formula, symmetry, case, method, remark, result
ZnV₂O₄, I4₁/amd, "point defect Ge(Zn), 1 in 4", HSE06, not the ground state, density of states within about 0.4 eV of the Fermi energy 0.007 states/eV per atom; net spin magnetisation per cell 16 μ_B; maximum atom-resolved spin moment 1.664 μ_B
Zr₂Co₁₂P₇, P-6, "point defect B(P) (site 1 of 3), 1 in 14", PBEsol, -, density of states within about 0.4 eV of the Fermi energy 0.729 states/eV per atom; net spin magnetisation per cell 11.37 μ_B; maximum atom-resolved spin moment 0.912 μ_B
BaAuZn₂Ge, I4mm, "point defect Cd(Au), 1 in 5", HSE06, -, density of states within about 0.4 eV of the Fermi energy 0.316 states/eV per atom
Zn₁₃Al₂, R-3m, "neutral point defect Hᵢ, 30-atom cell", optPBE-vdW, -, density of states within about 0.4 eV of the Fermi energy 0.278 states/eV per atom